First-principles data

We ran PBE on a (11-20) slab of trigonal MoWTa (space group P3m1) (film thickness 6.8 Å) and found that its average distance from each atom to its closest neighbor is 2.714 Å, its geometric slab thickness excluding atomic radii is 4.577 Å and its separation of the closest pair of atoms is 2.687 Å.

We ran WC on cubic YAgCs2F6 (space group Fm-3m) and found that its theoretical width of the largest electronic gap close to E_F is 3.271 eV and its theoretical energy gap between occupied and unoccupied states is 3.271 eV.

We ran mBJ on cubic PtRbCsI6 (space group F-43m) and found that its theoretical electronic band gap is 0.9 eV.

We ran SevenNet-0 (machine-learned potential) on a (11-20) slab of rhombohedral GaScO3 (space group R3c) (film thickness 10.5 Å) and found that its surface energy γ is 1.2 J m⁻².